tetragonal URhPdGaGe in P4/nmm; DFT-r2SCAN; E_form -0.7 eV/atom
monoclinic Ca2YSbO6 in P2_1/c; DFT-PBE; E_form -2.7 eV/atom